Simulation summary

crystal  case  theory  remark  Ea from the adsorbed reactant [eV]
surface reaction CH3CHC(O)CHC_ads → CH3CC(O)CHC_ads + H_ads on single-crystal Ru(0001)  -  optB88-vdW//rev-vdW-DF2  the same calculation in rev-vdW-DF2 missed its lab check  0.86
acac-release step SiH3OC(CH3)(CHC(CH3)(O))* ⟶ acac* + SiH3* at the Mo(321) surface  acac: acetylacetonate  r2SCAN+rVV10//rev-vdW-DF2  the same calculation in rev-vdW-DF2 missed its lab check; a lower, chelated state may have been missed; it probably has a faster way to split  0.24